{"compound": "FePt3", "space_group": "I4/mmm, #139", "method": "OFR2", "net spin moment [Bohr magnetons per atom]": 0.98, "expt.": "FePt3 (disordered fcc, Fm-3m): saturation moment per atom = 1 μB (disordered by cold working, low temperature)"}
{"compound": "(010) double perovskite La2NiRuO6 surface", "system": "8.5 Å film", "method": "r2SCAN meta-GGA", "net spin moment [Bohr magnetons per atom]": 0.40}
{"compound": "(111) Mn2Rh6B surface", "space_group": "Fm-3m, #225", "system": "13.4 Å film", "method": "DFT (PBEsol)", "net spin moment [Bohr magnetons per atom]": 0.81}
{"compound": "(11-20) BaIrPdO6 surface", "space_group": "P312, #149", "system": "7.8 Å film", "method": "HSE12s", "net spin moment [Bohr magnetons per atom]": 0.04}
{"compound": "VSe2", "space_group": "P-6m2", "system": "sheet, 3 layers", "method": "rVV10", "net spin moment [Bohr magnetons per atom]": 0.32}
{"compound": "Fe5Si", "space_group": "P-3m1", "method": "EV93", "net spin moment [Bohr magnetons per atom]": 1.67}
{"compound": "Ti9Al4Ga2", "space_group": "Cm", "method": "N12", "net spin moment [Bohr magnetons per atom]": 0.00}
{"compound": "Fe2CoPdNi2", "system": "(100) film, about 11 Å thick (on the ordered crystal's own axes), with Mn for the outermost Ni", "method": "DFT (PBEsol)", "net spin moment [Bohr magnetons per atom]": 1.85}
{"compound": "(100) CrRh2Co surface", "space_group": "I4/mmm, #139", "system": "3.7 Å film", "method": "r2SCAN meta-GGA", "net spin moment [Bohr magnetons per atom]": 1.63}
{"compound": "MnTiF6", "space_group": "Fm-3m", "system": "(001) surface, 4.0 Å film", "method": "r2SCAN+rVV10", "net spin moment [Bohr magnetons per atom]": 0.62}
{"compound": "(10-11) TiCo6Si6 surface", "space_group": "P6/mmm, #191", "system": "10.9 Å film", "method": "DFT (PBEsol)", "net spin moment [Bohr magnetons per atom]": 0.00}
{"compound": "SmCuSb2", "space_group": "P4/nmm", "method": "DFT (PBEsol)", "net spin moment [Bohr magnetons per atom]": 1.39}
{"compound": "Mn3Sn", "space_group": "P63/mmc, #194", "method": "r2SCAN meta-GGA", "net spin moment [Bohr magnetons per atom]": 2.07}
{"compound": "(100) CaCo2P2 surface", "space_group": "P4/nmm, #129", "system": "3.8 Å film", "method": "r2SCAN meta-GGA", "net spin moment [Bohr magnetons per atom]": 0.26}
{"compound": "Ti5TaCo6", "system": "film, in (010) orientation,, about 12 Å thick ({110} on the underlying cubic axes), with Ir for the outermost Co", "method": "r2SCAN meta-GGA", "net spin moment [Bohr magnetons per atom]": 0.33}
{"compound": "SmCo2Si2", "space_group": "I4/mmm", "method": "DFT (PBEsol)", "net spin moment [Bohr magnetons per atom]": 1.14}
{"compound": "MnAl", "space_group": "Pm-3m, #221", "method": "DFT (PBEsol)", "net spin moment [Bohr magnetons per atom]": 0.92}
{"compound": "BaFe2Ga5", "space_group": "C2/m", "method": "MGGAC", "net spin moment [Bohr magnetons per atom]": 0.53}
{"compound": "CoO", "space_group": "P63mc, #186", "method": "TASK", "remark": "not the ground state", "net spin moment [Bohr magnetons per atom]": 1.50}
{"compound": "(010) FeNi5 surface", "space_group": "Cmmm, #65", "system": "15.6 Å film", "method": "HSEsol", "net spin moment [Bohr magnetons per atom]": 1.25}
{"compound": "(11-20) PtPdNi2 surface", "space_group": "R-3m, #166", "system": "4.0 Å film", "method": "HSE06 hybrid DFT", "remark": "doubtful: the cells may be in different spin or electronic states, so their differences needn't come from the stated change", "net spin moment [Bohr magnetons per atom]": 0.82}
{"compound": "(110) CoPt2 surface", "space_group": "I41/amd, #141", "system": "4.0 Å film", "method": "PBEsol+SOC", "net spin moment [Bohr magnetons per atom]": 0.92}
{"compound": "MgMn2Cl6", "space_group": "C2/m, #12", "method": "r2SCAN meta-GGA", "remark": "not the ground state", "net spin moment [Bohr magnetons per atom]": 1.11}
{"compound": "MnFe5Ni4", "space_group": "Pmmm, #47", "method": "DFT (PBEsol)", "remark": "doubtful", "net spin moment [Bohr magnetons per atom]": 1.16}
{"compound": "InCdTiCl6", "space_group": "P312, #149", "method": "HSEsol", "net spin moment [Bohr magnetons per atom]": 0.11}
{"compound": "(101) ZrNb4Mn5 surface", "space_group": "P4/mmm, #123", "system": "6.0 Å film", "method": "HSE12s", "net spin moment [Bohr magnetons per atom]": 0.95}
{"compound": "EuH2", "space_group": "Pnma, #62", "method": "r2SCAN meta-GGA", "net spin moment [Bohr magnetons per atom]": 2.33}
{"compound": "(110) CoFe surface", "space_group": "Pm-3m, #221", "system": "9.9 Å film", "method": "DFT-LDA", "net spin moment [Bohr magnetons per atom]": 2.17}
{"compound": "RhCo2Pt", "space_group": "I-4m2", "system": "(100) surface, 5.5 Å film", "method": "r2SCAN meta-GGA", "net spin moment [Bohr magnetons per atom]": 1.43}
{"compound": "NiNbO4", "space_group": "I41md, #109", "method": "HSE06 hybrid DFT", "net spin moment [Bohr magnetons per atom]": 0.17}
{"compound": "CoNiAl2", "space_group": "P4/mmm, #123", "method": "r2SCAN meta-GGA", "net spin moment [Bohr magnetons per atom]": 0.18}
{"compound": "InFe3Ir4O14", "space_group": "R-3m, #166", "method": "r2SCAN meta-GGA", "remark": "not the ground state; doubtful", "net spin moment [Bohr magnetons per atom]": 0.50}